Computed values

At the r²SCAN with a full core hole level, an O atom (neighbours Zn at 1.98 Å (which has 4 O), Zn at 2.00 Å (4 O), Zn at 2.16 Å (4 O), In at 2.20 Å (5 O); 1.61 Å from the defect) at an O vacancy (charge +2; the missing O was bonded to 1 In and 3 Zn; nearest metals Zn at 1.8 Å, Zn at 2.0 Å, In at 2.7 Å, Zn at 2.7 Å and In at 3.3 Å) in indium zinc oxide (amorphous, 2 In per 1 Zn) (broadened by 1 eV, energy scale aligned to the experimental peak of ZnO) (remark: not checked against measurements; a learned potential made the glass) shows a peak cross-section of the O K-edge absorption (1st of 2 peaks) of 1.10 Mb and a peak cross-section of the O K-edge absorption (2nd of 2 peaks) of 0.79 Mb.

At the r²SCAN with half a core hole level, an O atom (neighbours Ga at 1.87 Å (which has 4 O), Zn at 1.95 Å (4 O), Zn at 2.24 Å (5 O), In at 2.26 Å (6 O); 2.58 Å from the defect) at an O vacancy (charge +2; the missing O was bonded to 1 In, 1 Ga and 2 Zn; nearest metals Zn at 2.2 Å, Zn at 2.4 Å, Ga at 2.5 Å, In at 2.6 Å and Ga at 3.5 Å) in amorphous form of InGaZnO₄ (broadened by 1 eV, energy scale aligned to the experimental peak of ZnO) (remark: not checked against measurements; a learned potential made the glass) shows a peak cross-section of the O K-edge absorption (1st of 3 peaks) of 1.21 Mb, a peak cross-section of the O K-edge absorption (2nd of 3 peaks) of 0.86 Mb and a peak cross-section of the O K-edge absorption (3rd of 3 peaks) of 0.55 Mb.

At the r²SCAN with a full core hole level, an O atom (neighbours In at 1.99 Å (which has 4 O), In at 2.15 Å (5 O), In at 2.21 Å (5 O); 1.94 Å from the defect) at an O vacancy (charge +2; the missing O was bonded to 3 In; nearest metals In at 1.9 Å, In at 2.0 Å, In at 2.2 Å, In at 3.7 Å and In at 3.9 Å) in indium zinc oxide (amorphous, 5 In per 1 Zn) (broadened by 1 eV, energy scale aligned to the experimental peak of ZnO) (remark: not checked against measurements; a learned potential made the glass) shows a peak cross-section of the O K-edge absorption (1st of 3 peaks) of 0.94 Mb, a peak cross-section of the O K-edge absorption (2nd of 3 peaks) of 0.66 Mb and a peak cross-section of the O K-edge absorption (3rd of 3 peaks) of 0.58 Mb.

According to LAK with a full core hole on r²SCAN geometries, an O atom (neighbours Zn at 1.92 Å (which has 4 O), Zn at 1.98 Å (5 O), In at 2.07 Å (6 O)) in indium zinc oxide (amorphous, 1 In per 2 Zn) (quenched, defect-free, sample ID 3, 1 eV broadening applied, energy calibrant: measured ZnO peak) (remark: not checked against measurements; a learned potential made the glass) has a peak cross-section of the O K-edge absorption (1st of 3 peaks) of 1.22 Mb, a peak cross-section of the O K-edge absorption (2nd of 3 peaks) of 0.56 Mb and a peak cross-section of the O K-edge absorption (3rd of 3 peaks) of 0.48 Mb.

According to r²SCAN with a full core hole, an O atom (neighbours Ga at 1.88 Å (which has 5 O), Ga at 1.89 Å (5 O), Ga at 1.98 Å (4 O); 2.93 Å from the defect) at an O vacancy (charge 0; the missing O was bonded to 3 Ga; nearest metals Ga at 1.4 Å, Ga at 1.7 Å, Ga at 2.8 Å, Ga at 3.1 Å and Ga at 3.3 Å) in indium gallium oxide (amorphous, 1 In per 5 Ga) (broadened by 1 eV, energy scale aligned to the experimental peak of ZnO) (remark: not checked against measurements; a learned potential made the glass; includes a lasting rearrangement of the glass) has a peak cross-section of the O K-edge absorption (1st of 4 peaks) of 0.83 Mb, a peak cross-section of the O K-edge absorption (2nd of 4 peaks) of 0.66 Mb, a peak cross-section of the O K-edge absorption (3rd of 4 peaks) of 0.88 Mb and a peak cross-section of the O K-edge absorption (4th of 4 peaks) of 0.90 Mb.

At the r²SCAN with a full core hole level, an O atom (neighbours Zn at 1.95 Å (which has 4 O), Ga at 1.96 Å (5 O), Zn at 1.97 Å (4 O), Zn at 2.07 Å (4 O)) in amorphous In-Ga-Zn oxide (In:Ga:Zn = 3:1:2) (defect-free, quenched sample 7, 1 eV broadening, energy scale calibrated to ZnO's measured peak) (remark: not checked against measurements; a learned potential made the glass) shows a peak cross-section of the O K-edge absorption (1st of 4 peaks) of 1.29 Mb, a peak cross-section of the O K-edge absorption (2nd of 4 peaks) of 0.77 Mb, a peak cross-section of the O K-edge absorption (3rd of 4 peaks) of 0.50 Mb and a peak cross-section of the O K-edge absorption (4th of 4 peaks) of 0.43 Mb.

At the LAK with a full core hole on r²SCAN geometries level, an O atom (neighbours Zn at 1.91 Å (which has 4 O), In at 2.00 Å (4 O), In at 2.02 Å (5 O)) in amorphous oxide with a metal composition of In:Ga:Zn = 5:1:3 (quenched, defect-free, sample ID 5, 1 eV broadening applied, energy calibrant: measured ZnO peak) (remark: not checked against measurements; a learned potential made the glass) shows a peak cross-section of the O K-edge absorption (1st of 4 peaks) of 0.65 Mb, a peak cross-section of the O K-edge absorption (2nd of 4 peaks) of 0.86 Mb, a peak cross-section of the O K-edge absorption (3rd of 4 peaks) of 0.99 Mb and a peak cross-section of the O K-edge absorption (4th of 4 peaks) of 0.40 Mb.

At the r²SCAN with a full core hole level, an O atom (of a hydroxyl; neighbours Ga at 1.88 Å (which has 4 O), Zn at 1.96 Å (4 O); H at 0.993 Å; 0.99 Å from the defect) at interstitial H (charge +1; as a hydroxyl; nearest metals Zn at 2.4 Å, Ga at 2.4 Å, Zn at 2.5 Å, Zn at 2.7 Å and Ga at 2.9 Å) in gallium zinc oxide (amorphous, 1 Ga per 2 Zn) (broadened by 1 eV, energy scale aligned to the experimental peak of ZnO) (remark: not checked against measurements; a learned potential made the glass) shows a peak cross-section of the O K-edge absorption (1st of 2 peaks) of 0.85 Mb and a peak cross-section of the O K-edge absorption (2nd of 2 peaks) of 1.64 Mb.